glassy InGaZnO4, O atom (bonded to 2 In and 2 Ga; 2.91 Å from the defect) at an O vacancy holding one H (charge +1; as H on metal; the missing O was bonded to 1 In, 1 Ga and 1 Zn; nearest metals Ga at 1.7 Å, Zn at 2.1 Å, In at 2.3 Å, Zn at 2.8 Å and Zn at 3.0 Å) by DFT (r2SCAN) (remark: such values missed their lab check; a learned potential made the glass) → C_Q(¹⁷O) 0.91 MHz, quadrupole asymmetry parameter η 0.42